1. B4 zinc monoxide, substitutional Mo impurity at the Zn site, charge +3, spin 1/2, about Cs symmetry, nucleus: Zn with 4 O at 1.90 to 2.20 Å, 3.12 Å from the atom with the most spin, mean of 2 alike: PBEsol on HSE06 geometries (remark: the isotropic part lacks core polarization) isotropic hyperfine coupling constant of ⁶⁷Zn 23.2 MHz, axial hyperfine parameter b(⁶⁷Zn) (where A∥ = a + 2b) 0.44 MHz